DFT results

When the recoil ejection of Cl from the surface of Cl/Cu(111) at a coverage of 1.5 atoms/nm² (outermost surface Cl, 3-fold coordinated to Cu, one run after a 3.672 eV kick straight out along the normal, lateral cell area 0.66 nm², 0 K) is calculated with r2SCAN molecular dynamics, the rise of the Cl (at 13.45 fs) is 0.58 Å, the rise of the Cl (at 25.25 fs) is 1.02 Å, the rise of the Cl (at 42.32 fs) is 1.55 Å, the rise of the Cl (at 64.02 fs) is 2.08 Å and the rise of the Cl (at 85.92 fs) is 2.51 Å. When the recoil ejection of Cl from the surface of H/Si(100)-(2×1) (1 H per dimer atom, then H → Cl at 1.7 nm⁻²) (individual trajectory of chlorine recoiling perpendicularly outward from the very top of the slab, initial kinetic energy 5.013 eV, 1 Cl–Si bond to the surface, 0 K, 1.18 nm² cell) is calculated with r2SCAN molecular dynamics, the rise of the Cl (at 10.18 fs) is 0.51 Å, the rise of the Cl (at 22.52 fs) is 1.04 Å, the rise of the Cl (at 35.72 fs) is 1.50 Å, the rise of the Cl (at 55.52 fs) is 2.04 Å and the rise of the Cl (at 77.52 fs) is 2.50 Å. When the recoil ejection of Cl from the surface of Cl-terminated Si$_{0.5}$Ge$_{0.5}$(100)-(2×1) (one Cl per dimer atom) (kick 25° from the outward normal at a random open azimuth to the Cl atom, which has 1 Cl-Ge bond to the surface and is outermost, 1.22 nm² cell at 0 K, one trajectory after a recoil of 4.577 eV) is calculated with r2SCAN molecular dynamics, the rise of the Cl (at 12.35 fs) is 0.53 Å, the rise of the Cl (at 27.36 fs) is 1.06 Å, the rise of the Cl (at 45.75 fs) is 1.54 Å, the rise of the Cl (at 72.04 fs) is 2.03 Å, the rise of the Cl (at 102.73 fs) is 2.50 Å and the rise of the Cl (at 142.47 fs) is 3.04 Å.